Sb_6 cluster on the clean MgO(100) surface, most stable flat-lying geometry; r²SCAN+rVV10 (remark: the flat form isn't level); closest Sb···Sb contact within the cluster 2.64 Å; shortest distance to a surface O atom 2.98 Å; net atomic charge summed over the cluster, Bader method -0.19 e; cluster-projected net spin moment, Hirshfeld scheme 0.0 μB; binding energy of the cluster to the surface, relative to the free cluster in the same frozen geometry (positive if bound) 1.43 eV
oxygen vacancy (V_O) close to the interface between amorphous La2O3 and amorphous SiO2, depth 6.1 Å in a-La2O3 from interface 1, site with 4 La bonds, Fermi level at the a-La2O3 valence-band maximum, referenced to O2 molecules; r2SCAN meta-GGA (remark: one site in one model; includes a wider rearrangement of the stack; not checked against measurements); formation energy, charge state -1 9.34 eV
amorphous indium gallium zinc oxide with an atomic ratio of In:Ga:Zn = 2:3:1, In atom (bonded to 6 O; 3.87 Å from the defect) (the higher in coupling of 2 such) at an O vacancy with one H 5.5 Å away (charge +1; as H on metal; the missing O was bonded to 1 In and 2 Ga; the metals nearest to the vacant site are Ga at 1.8 Å, Ga at 2.1 Å, In at 2.3 Å, Ga at 2.8 Å and Ga at 3.3 Å); LAK on r²SCAN geometries (remark: such values missed their lab check, which had only other elements; a learned potential made the glass); ¹¹⁵In quadrupolar coupling constant C_Q 233 MHz
amorphous ternary oxide containing gallium and zinc in a mole ratio of 1 to 2, O atom (bonded to 2 Ga and 2 Zn; to 2 Ga and 1 Zn without the defect; 3.79 Å from the defect) at an O vacancy (charge +2; the missing O was bonded to 2 Ga and 1 Zn; nearest metals Zn at 2.8 Å, Ga at 2.9 Å, Ga at 3.0 Å, Zn at 3.0 Å and Ga at 3.3 Å); r2SCAN meta-GGA (remark: such values missed their lab check; a learned potential made the glass; includes a lasting rearrangement of the glass); ¹⁷O QCC (C_Q) 3.25 MHz; asymmetry parameter η of the electric field gradient tensor 0.38
pseudomorphic Al0.25Ga0.75N on GaN(0001), Ga atom (bonded to 3 N at 1.95 to 2.00 Å; 1.9 Å from the defect's centre; 4.1 Å into the GaN from the interface at the N face (000-1) of GaN) at an N vacancy (charge 0; spin moment 1 μB; 3.6 Å into the GaN from the interface at the N face (000-1) of GaN) in a stack; PBEsol ΔSCF on HSE06 geometries (remark: atoms' shifts narrowly missed their lab check; one small model of the interface; the alloy is an ordered stand-in; includes a move of the unpaired electrons, which photoemission may not show); final-state term of ΔEB(Ga 2p) relative to the same atom in the defect-free model -0.58 eV
bare Al(111) substrate, ordered monolayer of the carboxylic acid C11H5F17O2 (R-COOH → RCOO* + ½ H2, R = 1H,1H,2H,2H-perfluorodecyl), packing density 2.42 molecules/nm², 1 per supercell; BEEF-vdW on rev-vdW-DF2 geometries (remark: this kind of calculation missed its lab check; such changes were mostly too negative; a thicker slab binds a little more weakly); change in work function after coating (Δφ) -0.62 eV
intermediate along the protonolysis pathway PtF5I(g) + HI(g) → PtF4I2(g) + HF(g), triplet, whose only reacting bonds are the old Pt-F and the new H-F; ωB97M-V//ωB97X-D3(BJ) (remark: not checked against measurements; strong spin-orbit coupling is left out); enthalpy at 298 K with respect to the infinitely separated reactants -213.3 kJ/mol
amorphous In-Ga-Zn oxide (In:Ga:Zn = 3:1:1), In atom (bonded to 5 O; 3.74 Å from the defect) at an O vacancy with one H 3.9 Å away (charge -1; as H on metal; the missing O was bonded to 2 In and 1 Zn; the metals nearest to the vacant site are Ga at 1.1 Å, Zn at 1.8 Å, Zn at 2.0 Å, In at 3.3 Å and Zn at 3.4 Å); HSE06 on r²SCAN geometries (remark: such values missed their lab check, which had only other elements; a learned potential made the glass; it may ionize in a larger cell; metals trap two of the electrons, and in HSE06 such forms are almost never as stable as charge +1); ¹¹⁵In quadrupolar coupling constant C_Q 322 MHz
an As vacancy near the interface of Al2O3 on Ga-terminated GaAs(001), 1.7 Å into the GaAs from interface 1, the upper cation-terminated (001) face of GaAs against Al2O3, at a site bonded to 4 Ga, Fermi level at the VBM of GaAs, against grey As; HISS (remark: one site in one model; the defect moves or rebonds away from this site; includes a wider rearrangement of the stack; not converged with the cell's size; not checked against measurements); formation energy, charge state +3 2.86 eV; formation energy, charge state +2 2.44 eV
interstitial H near the interface of HfO2/SiO2 on Si(001), 2.8 Å into the amorphous SiO2 from interface 3, the second interface of SiO2 with HfO2, bonded to 1 O at charge +1, bonded to 1 Si at charge -1; HSE06 hybrid DFT (remark: one site in one model; its depth differs with its charge; this method missed its lab check; includes rebonding); configuration coordinate displacement ΔQ for the +1/-1 transition 7.5 amu^½ Å
the product complex of the gas-phase ligand exchange Ta((CH3)3CN)(N(CH3)2)3 + Al(CH3)2Cl → Ta((CH3)3CN)(N(CH3)2)2Cl + Al(N(CH3)2)(CH3)2, singlet; PBE0-D3(BJ)//ωB97X-D3(BJ) (remark: not checked against measurements); enthalpy at 298 K with respect to the infinitely separated reactants -192.2 kJ/mol
zinc-blende indium phosphide [F-43m], complex formed by a cadmium atom occupying an indium lattice site and a sulfur atom occupying a phosphorus lattice site, charge 0, atom: S with 3 In at 2.60 Å and 1 Cd at 2.70 Å, part of the defect; PBEsol ΔSCF on r²SCAN geometries (remark: such values missed their lab check, which had only other elements; one k-point can split like atoms by about 0.3 eV); ΔEB(S 2p) relative to S_P (q = +1) -0.39 eV
saddle point for the gas-phase Ti(CH3)Cl3 + H2O2 → Ti(CH3)(OOH)Cl2 + HCl protonolysis reaction, singlet PES; ωB97X-D3(BJ); interatomic distance R(H-Cl) of the incipient bond 1.44 Å; forming-bond H-Cl Mayer BO 0.65
the gas-phase oxygen transfer Ru(cymene) + N2O → RuO(cymene) + N2, cymene: p-cymene; transition-state theory with Eckart tunneling on ωB97M-V//ωB97X-D3(BJ) (ωB97X-V for some structures) (remark: this method missed its lab check on rates; needs a change of spin, so may be far slower; overstated, as the saddle lies below the reactants; a far lower saddle may exist); decadic logarithm of the infinite-pressure rate coefficient in cm³ s⁻¹ molecule⁻¹ for the triplet route at 100 °C -12.7; decadic logarithm of the infinite-pressure rate coefficient in cm³ s⁻¹ molecule⁻¹ for the triplet route at 200 °C -13.1; decadic logarithm of the infinite-pressure rate coefficient in cm³ s⁻¹ molecule⁻¹ for the triplet route at 300 °C -13.3; decadic logarithm of the infinite-pressure rate coefficient in cm³ s⁻¹ molecule⁻¹ for the triplet route at 400 °C -13.5
prereaction complex for gas-phase formation of MoO2(OOH)F and HF from MoO2F2 and H2O2 by protonolysis, S = 0; ωB97X-D3(BJ); H-F bond distance (bond that forms during the reaction) 2.35 Å; MBO of the H–F bond that forms in the reaction 0.00
single Zn atom adsorbed on monolayer 1T-PtS2; transition-state theory on PBEsol with r²SCAN+rVV10's prefactor (remark: the same calculation in r2SCAN+rVV10 missed its lab check on barriers); rate constant k_hop(25 °C) per path, easiest direction 7.2e+09 s⁻¹; rate constant k_hop(100 °C) per path, easiest direction 3e+10 s⁻¹; rate constant k_hop(250 °C) per path, easiest direction 1.5e+11 s⁻¹; rate constant k_hop(400 °C) per path, easiest direction 3.7e+11 s⁻¹